{"compound": "TaP (103) [I41md] on a CaF2 (111) [Fm-3m] substrate", "method": "r²SCAN+rVV10", "remark": "this method failed a lab check: work of separation", "work of separation [J/m²]": 0.630}
{"compound": "Al (100) [Fm-3m] on AgScO2 (01-12) [R-3m]", "method": "r²SCAN+rVV10 with HSE06 band edges", "remark": "this method failed a lab check: a barrier's change between two metals on one substrate", "electron barrier [eV]": 0.714, "hole barrier [eV]": 2.81}
{"compound": "interface between Sc and InGaAs2 (001)", "method": "DFT-r2SCAN", "interface energy [J/m²]": -2.96}
{"compound": "CuCrO2 (1-102) [R-3m]/BaO2 (001) [I4/mmm] heterojunction", "method": "r²SCAN+rVV10 with HSE06 band edges", "valence offset (film less substrate) [eV]": 0.863, "conduction offset (film less substrate) [eV]": 0.267}